Calculated properties

low-density amorphous InGaZnO4 (5.24 g/cm³), H atom (neighbours Ga at 1.55 Å (which has 4 O); nearest O at 2.57 and 2.61 Å) at interstitial H (charge -1; as H on metal; nearest metals Ga at 1.5 Å, Zn at 2.7 Å, Ga at 2.8 Å, Ga at 3.0 Å and In at 3.0 Å) by LAK on r²SCAN geometries (remark: such values missed their lab check, which had only other elements; a learned potential made the glass; usually not the lowest form at this charge) => quadrupole coupling C_Q of ²H 0.078 MHz, field-gradient asymmetry η 0.09